Calculated properties

ZnMoO₂ (#12), carriers: both
functional: HSE
remark: without spin-orbit coupling
minimum vertical separation between the two lowest conduction bands near the CBM (HSE06, up to 5 eV): 1.83 eV
smallest principal hole effective mass (HSE06): 0.58 m0
HSE06-calculated hole mass m_h along the highest-mass direction: 19.99 m0
assured valence-band density of states effective mass at the HSE06 level: 4.08 m0
valence band complexity factor N_v*K* from HSE06: 5.1
assured valence-band Fermi surface complexity factor N_v*K* from HSE06: 5.1